DFT results

La2Ir3PtGe4 [P-4m2] | r²SCAN | unscreened plasma frequency: 3.81 eV | √⟨v_F²⟩: 4.66 ×10⁵ m/s | ρ·λ: 16.8 ×10⁻¹⁶ Ω m² | minimum plasma frequency: 1.78 eV | largest principal plasma frequency: 4.49 eV | ρ0λ along the best axis: 12.1 ×10⁻¹⁶ Ω m²
trigonal Cr2O6Ta [P-31m] | r2SCAN+U | unscreened plasma frequency: 1.56 eV | √⟨v_F²⟩: 1.33 ×10⁵ m/s | ρ·λ: 29.1 ×10⁻¹⁶ Ω m² | minimum plasma frequency: 1.45 eV | largest principal plasma frequency: 1.77 eV | ρ0λ along the best axis: 22.5 ×10⁻¹⁶ Ω m²
rhombohedral Cu2RuSc4Zn [R-3m] | r²SCAN | unscreened plasma frequency: 4.12 eV | √⟨v_F²⟩: 4.27 ×10⁵ m/s | ρ·λ: 13.3 ×10⁻¹⁶ Ω m² | minimum plasma frequency: 3.95 eV | largest principal plasma frequency: 4.20 eV | ρ0λ along the best axis: 12.7 ×10⁻¹⁶ Ω m²
Sr2Pd6GeBi [C2/m] | r²SCAN | unscreened plasma frequency: 2.99 eV | √⟨v_F²⟩: 4.43 ×10⁵ m/s | ρ·λ: 26.2 ×10⁻¹⁶ Ω m² | minimum plasma frequency: 2.35 eV | largest principal plasma frequency: 3.33 eV | ρ0λ along the best axis: 20.6 ×10⁻¹⁶ Ω m²
orthorhombic Cu5PdS4 [Pmmn] | r²SCAN | unscreened plasma frequency: 2.87 eV | √⟨v_F²⟩: 3.24 ×10⁵ m/s | ρ·λ: 19.9 ×10⁻¹⁶ Ω m² | minimum plasma frequency: 2.55 eV | largest principal plasma frequency: 3.19 eV | ρ0λ along the best axis: 15.8 ×10⁻¹⁶ Ω m²
PdTeSe4 [C2/m] | r2SCAN+rVV10 | unscreened plasma frequency: 1.23 eV | √⟨v_F²⟩: 3.86 ×10⁵ m/s | ρ·λ: 131 ×10⁻¹⁶ Ω m² | minimum plasma frequency: 0.95 eV | largest principal plasma frequency: 1.59 eV | ρ0λ along the best axis: 86.8 ×10⁻¹⁶ Ω m²
orthorhombic AuMg8Zn2 [Immm] | r²SCAN | unscreened plasma frequency: 5.98 eV | √⟨v_F²⟩: 9.87 ×10⁵ m/s | ρ·λ: 14.3 ×10⁻¹⁶ Ω m² | minimum plasma frequency: 5.53 eV | largest principal plasma frequency: 6.23 eV | ρ0λ along the best axis: 13.5 ×10⁻¹⁶ Ω m²
tetragonal Fe3Ti2Zr [P4/mmm] | r²SCAN | unscreened plasma frequency: 5.19 eV | √⟨v_F²⟩: 4.36 ×10⁵ m/s | ρ·λ: 9.20 ×10⁻¹⁶ Ω m² | minimum plasma frequency: 4.68 eV | largest principal plasma frequency: 5.43 eV | ρ0λ along the best axis: 8.17 ×10⁻¹⁶ Ω m²
Y4SeS3 [Pm-3m] | r²SCAN | unscreened plasma frequency: 6.50 eV | √⟨v_F²⟩: 8.72 ×10⁵ m/s | ρ·λ: 10.6 ×10⁻¹⁶ Ω m²
orthorhombic AlAu2Nb2 [Cmmm] | r²SCAN | unscreened plasma frequency: 4.25 eV | √⟨v_F²⟩: 3.86 ×10⁵ m/s | ρ·λ: 12.4 ×10⁻¹⁶ Ω m² | minimum plasma frequency: 3.01 eV | largest principal plasma frequency: 5.58 eV | ρ0λ along the best axis: 8.05 ×10⁻¹⁶ Ω m²
tetragonal Ga2InSc2 [P4/mbm] | r²SCAN | unscreened plasma frequency: 3.51 eV | √⟨v_F²⟩: 4.02 ×10⁵ m/s | ρ·λ: 17.2 ×10⁻¹⁶ Ω m² | minimum plasma frequency: 3.25 eV | largest principal plasma frequency: 3.63 eV | ρ0λ along the best axis: 16.5 ×10⁻¹⁶ Ω m²
tetragonal Ge3LaNi [I4mm] | r²SCAN | unscreened plasma frequency: 4.59 eV | √⟨v_F²⟩: 8.36 ×10⁵ m/s | ρ·λ: 20.2 ×10⁻¹⁶ Ω m² | minimum plasma frequency: 2.61 eV | largest principal plasma frequency: 5.31 eV | ρ0λ along the best axis: 15.7 ×10⁻¹⁶ Ω m²